First-principles data

[HSE06] Cs2PdH4 (P42/mnm), (100) surface, 12.2 Å film: E_surf = 0.16 J/m²
[SevenNet-0 (machine-learned potential)] KNaMg₂P₂ (P4mm, no. 99), neutral potassium-on-sodium antisite defect, 24-site supercell, all Δμ = 0 relative to the elemental phases: formation enthalpy = -0.15 eV
[MACE-MPA-0 (machine-learned potential)] Sc₄Ni₆Sn₃Ge (Pm, no. 6): V/N = 16.6 A^3/atom
[HSE06] Ga₃AlAs₂Sb₂ (Cm, no. 8), (010) surface, 8.4 Å slab: ionization potential (IP) = 5.22 eV
[PBEsol] CaCu4Zn4, (101) film, about 11 Å thick (on the ordered crystal's own axes), with Mn for the outermost Cu: work function = 3.98 eV
[r2SCAN] grossite CaAl₄O₇, nickel replacing aluminum (site 2 of 2), sublattice concentration 1/16: net μ_spin per cell = 3 μ_B, largest atomic spin magnetic moment = 1.965 μ_B
[r2SCAN] Sc₄GaC₂Sb (P-6m2, no. 187): electronic density of states near the Fermi level (within about 0.4 eV) = 0.321 states/eV per atom
[PBEsol] inverse perovskite Ba₃PbO: shear modulus (VRH average) = 26.70 GPa, aggregate Young's modulus Y (VRH) = 65.31 GPa, elastic stiffness coefficient c11 = 73.04 GPa, elastic stiffness coefficient c12 = 22.50 GPa, elastic stiffness coefficient c44 = 27.69 GPa, νH = 0.223
[PBEsol] In₈P₆AsSb (Amm2, no. 38), neutral vacancy on the indium sublattice (next to 1 As, 2 P and 1 Sb), supercell size: 32 atoms (remark: doubtful): net μ_spin per cell = 0.162 μ_B, largest atomic spin magnetic moment = 0.014 μ_B
[r²SCAN+rVV10] Sr₂Pd₄Zn₅ (Fmmm, no. 69): electronic density of states near the Fermi level (within about 0.4 eV) = 0.338 states/eV per atom
[r²SCAN+SOC] La₉In₃C₂ (P-3m1, no. 164), neutral vacancy on the indium sublattice (site 2 of 2), 28-site supercell, all Δμ = 0 relative to the elemental phases (remark: doubtful: it includes the strain energy of another functional's geometry): formation enthalpy = 2.92 eV
[OFR2] HfFeZn₄ (F-43m, no. 216): theoretical largest energy gap near the Fermi level = 0.526 eV, theoretical energy separation between the highest filled and lowest empty states = 0.526 eV